Simulation summary

Task: estimate the vdW-DF2 result for Cd2Zn3S4Se (space group I-4m2).
Answer: effective mass of electrons 0.09 mₑ

Q: What does HSE give for Cu2ZnIn2Se2S3 (space group Cm)?
A: The effective mass of electrons is 0.14 mₑ.

Task: estimate the GGA-PBEsol result for Ba2La2AgAuSe2Te4 (space group Amm2).
Answer: effective mass of electrons 0.83 mₑ

Task: estimate the HSE result for Rb3OI (space group Pm-3m).
Answer: effective mass of electrons 0.33 mₑ

Task: estimate the r²SCAN+D3(BJ) result for TiSn2S3Se3 (space group P3m1).
Answer: effective mass of electrons 0.78 mₑ

Task: estimate the r²SCAN result for Zn5S2SeTe2 (space group Cm).
Answer: effective mass of electrons 0.14 mₑ

Task: estimate the r²SCAN result for the sodium silver aluminum sulfide NaAgAl2S4 (space group I-4).
Answer: effective mass of electrons 0.27 mₑ

Q: What does r²SCAN give for TiSnPtS6 (space group P3m1)?
A: The effective mass of electrons is 0.94 mₑ.

Q: What does r²SCAN give for Li5AgSb2O8 (space group P-4)?
A: The effective mass of electrons is 0.45 mₑ.

Task: estimate the r²SCAN result for the manganese platinum hydride MnPtH6 (space group R-3).
Answer: effective mass of electrons 0.77 mₑ

Task: estimate the GAM result for NaGeCl3 (space group R3c).
Answer: effective mass of electrons 1.03 mₑ

Q: What does TM give for the cesium cadmium antimonide CsCdSb (space group P63/mmc)?
A: The effective mass of electrons is 0.03 mₑ.

Q: What does r²SCAN+D3(BJ) give for La4C4SO3 (space group Cm) (remark: doubtful)?
A: The effective mass of electrons is 1.88 mₑ.

Q: What does GGA-PBEsol give for sodium lanthanum oxide (space group R3m)?
A: The effective mass of electrons is 0.47 mₑ.

Task: estimate the GFN1-xTB (tight binding) result for ZrSi4C5 (space group I-4) (remark: doubtful).
Answer: effective mass of electrons 3.68 mₑ

Task: estimate the GGA-PBEsol result for Zn3HgSSe2Te (space group Pmm2).
Answer: effective mass of electrons 0.06 mₑ

Task: estimate the r²SCAN result for the cesium scandium telluride CsScTe2 (space group R-3m).
Answer: effective mass of electrons 0.58 mₑ

Task: estimate the GGA-PBEsol result for the strontium zinc oxide Sr2Zn3O5 (space group Immm).
Answer: effective mass of electrons 0.28 mₑ

Task: estimate the HLE17 result for the sodium beryllium arsenide NaBeAs (space group P-6m2) (remark: doubtful).
Answer: effective mass of electrons 0.43 mₑ

Task: estimate the TASK result for Cs2PbBr2ClI (space group I4mm).
Answer: effective mass of electrons 0.30 mₑ

Task: estimate the GGA-PBEsol result for InGaB3N5 (space group Cm).
Answer: effective mass of electrons 0.50 mₑ

Q: What does r²SCAN+D3(BJ)-ATM give for RbMgAs3O6 (space group R3)?
A: The effective mass of electrons is 0.97 mₑ.

Task: estimate the r²SCAN result for RbMgCuSe2 (space group Cmme) (remark: doubtful).
Answer: effective mass of electrons 0.35 mₑ

Q: What does GGA-PBEsol give for the magnesium mercury zinc sulfide MgHgZn3S5 (space group R3m)?
A: The effective mass of electrons is 0.15 mₑ.